First-principles data

r2SCAN+rVV10 predicts that Pb3SnS4 in Amm2 (+0.8% biaxial strain in the (001) plane) has a volume of 25.6 Å³/atom.
AM05 gives OSe3Si2 in C2 a calculated band gap of 2.47 eV.
DFT-r2SCAN gives AgAl3CuLa in P-6m2 a calculated band gap of 0.00 eV.
DFT-HSE06 gives Cu6MoNb in P4/mmm (on the lattice of NbMoAl6) a density of states within about 0.2 eV of the Fermi level of 0.328 states/eV per atom, a spin polarisation near the Fermi level of -11.71 % and a largest spin moment on one atom of 2.648 μB.
rev-vdW-DF2 gives Ca2SnTe3 in P-3m1 (remark: without LO-TO splitting) a highest zone-center phonon of 220 cm-1.
PET-OMat-S (machine-learned potential) predicts that AuPtSn4 in P4/mmm has a shear modulus (Hill average) of 4.74 GPa, a Young's modulus (Hill average) of 13.91 GPa, an elastic constant C11 of 77.54 GPa, an elastic constant C12 of 72.12 GPa, an elastic constant C13 of 59.72 GPa and an elastic constant C33 of 84.57 GPa.
r2SCAN+SOC gives SrIrZn2 in R3m a formation energy of -0.33 eV/atom.
DFT-r2SCAN predicts that A15 AuTa3 in Pm-3n (+0.5% biaxial strain in the (001) plane) has a density of states within about 0.2 eV of the Fermi level of 1.385 states/eV per atom, an energy relative to the unstrained cell of 1.192 meV/atom and a mean in-plane stress, positive in tension of 2.248 GPa.